Simulation summary

r2SCAN (VASP) run on SiC (P63mc), N on C's site at the quadruple Shockley stacking fault (4,4) on (0001), 4H polytype, Zhdanov numbers counted towards the Si face, charge +1, relative to its hexagonal site in the bulk on the polar fault's lower-energy side (remark: not checked against measurements; uncertain by about 0.01 eV from the potential step across the fault) finished: segregation energy in a hexagonally stacked layer 0.9 Å from the fault centre towards the cation face = 0.125 eV, E_site (cubic stacking, 1.6 Å from the fault midplane toward the anion face) = 0.174 eV, segregation energy in a cubic-stacked layer 3.5 Å from the fault centre towards the cation face = 0.162 eV, E_site (cubic stacking, 4.1 Å from the fault midplane toward the anion face) = 0.091 eV, segregation energy in a cubic-stacked layer 13.5 Å from the fault centre towards the cation face = 0.308 eV